Crystal  Theory  Remark  Result
melt-quenched amorphous Ge17S67Se16  r²SCAN+rVV10  a learned potential made the glass  density 2.692 g/cm^3; Young's modulus 10.3 GPa; average number of nearest neighbors per atom 2.34; average bond length 2.204 Å; formation energy -0.0911 eV per atom
amorphous As29Te44Se27  r²SCAN with HSE06's shift  a learned potential made the glass  refractive index at 1550 nm 3.782
melt-quenched amorphous Si0.76Sc0.14Mg0.1O1.447N0.255  HSE06  a learned potential made the glass  computed electronic gap counting tail states 4.86 eV
melt-quenched amorphous As48Si11.5Se40.5  a learned potential  -  density 3.918 g/cm^3; total atom concentration 33.15 atoms/nm³; average number of nearest neighbors per atom 2.722
melt-quenched amorphous 31.6Al2O3–39.5CaO–28.9SiO2 (mol%)  r²SCAN  a learned potential made the glass  ε_s 8.60
melt-quenched amorphous As50Sb14Se36  r²SCAN  a learned potential made the glass  ε_s 17.1
melt-quenched amorphous C38Si38H24 (density 2.109 g/cm³)  r²SCAN+rVV10  a learned potential made the glass  Young's modulus 142 GPa; average bond length 1.915 Å; formation energy 0.0950 eV per atom; p -6.1 GPa
melt-quenched amorphous 41.7TiO2–39.3ZrO2–19La2O3 (mol%)  r²SCAN+rVV10  a learned potential made the glass  density 5.279 g/cm^3; Young's modulus 106 GPa; average cation CN 6.45; average bond length 2.217 Å; formation energy -3.61 eV per atom